Simulation summary

Task: estimate the PBEsol result for PbHgZnTe3 (I4mm) (at 2 GPa).
Answer: calculated band gap 0.00 eV

Task: estimate the HSE06 result for BaSrHf₂O₆ (R3m) (lattice parameters set to BaSrTi₂O₆ values).
Answer: calculated band gap 5.48 eV